Computed values

crystal; symmetry; system; method; remark; cleavage energy Ecl [J/m2]
ordered Hf0.75Zr0.25S2; #10; two-dimensional crystal, 1 layer; PBE+D3(BJ); -; 0.40
claudetite (As2O3); P21/c; sheet, 2 layers; PBE+D3(BJ); -; 0.31
CdCoCl4; #12; two-dimensional crystal, 1 layer; rev-vdW-DF2; -; 0.21
orthorhombic GeSe; -; two-dimensional crystal, 1 layer; rev-vdW-DF2; doubtful; 0.46
WMoS2Se2; #8; two-dimensional crystal, 1 layer; MACE-MPA-0+D3(BJ) (machine-learned potential); -; 0.51
CdGeCl6; R3; sheet, 2 layers; PBE+D3(BJ); -; 0.18
Sr2CuO2I2; #139; two-dimensional crystal, 2 layers; PBE+D3; -; 0.31
Sb2S3; #166; two-dimensional crystal, 3 layers; PET-MAD-S 1.6+D3(BJ) (machine-learned potential); -; 0.36